Simulation summary

Cs14(Te3)(PO4)4 (P1), (11-1) surface | DFT (r2SCAN) | specific surface energy: 0.19 J/m²
BeScON (Pca21), (100) surface | DFT (r2SCAN) | specific surface energy: 1.14 J/m²
Sr2HfS4 (001) (I-42d) | r2SCAN+rVV10 (remark: perhaps lowered by a distortion) | specific surface energy: 0.47 J/m²
SrCu2O2 (103) (I4_1/amd) | DFT (r2SCAN) | specific surface energy: 0.91 J/m²